{"compound": "monoclinic HfO2", "space_group": "P21/c", "system": "Si on Hf's site next to Y on Hf's site, charge 0, spin 1/2, about C1 symmetry, nucleus: Hf with 7 O at 2.01 to 2.27 Å, 2.12 Å from the atom with the most spin", "method": "DD-PBE0 on HSE06 geometries", "remark": "a lower, rearranged state exists", "Voronoi spin population of the atom [electrons]": -0.015}
{"compound": "3C-SiC", "system": "Cu dopant on a Si site, 3C polytype, charge -2, spin 1/2, about C1 symmetry, nucleus: C with 3 Si at 1.80 to 1.82 Å and 1 Cu at 2.04 Å, 2.04 Å from the atom with the most spin", "method": "r2SCAN on HSE06 geometries", "Voronoi spin population of the atom [electrons]": 0.064}